Simulation summary

Compound & Space group & Theory & Remark & LaYTl2S4–LaYTl2Te4 mixing energy (P2/m endmembers as reference) [meV/atom] \\
\hline
LaYTl2TeS3 & Pm, No. 6 & DFT-HSE06 & doubtful: it includes the strain energy of another functional's geometry & 20.20 \\